Simulation summary

According to DFT-PBEsol, In substituting for Au (8-fold site) in Zr4NbAu3 (P4/mmm) (1 in 12) has a density of states within about 0.4 eV of the Fermi energy of 1.067 states/eV per atom.
At the DFT-PBEsol level, Rh3Ga2S2 (R-3m) shows a density of states within about 0.4 eV of the Fermi energy of 0.406 states/eV per atom, a G_VRH of 63.10 GPa, a Young's modulus (Voigt–Reuss–Hill average) of 163.0 GPa, an elastic stiffness coefficient c11 of 237.7 GPa, an elastic stiffness coefficient c12 of 87.41 GPa and an elastic stiffness coefficient c13 of 81.09 GPa.